Crystal & Symmetry & Case & Theory & Volume [Å3/atom] \\
\hline
MgPbSeTe & R3m & - & GGA-PBEsol & 27 \\
MoS2Se2W & P3m1 & - & DFT-LDA & 18 \\
O6Si2Ti & C2 & (100) in-plane biaxial strain of -1% & MACE-MPA-0 (machine-learned potential) & 15 \\
CrMoNb & P3m1 & - & MACE-MPA-0 (machine-learned potential) & 15 \\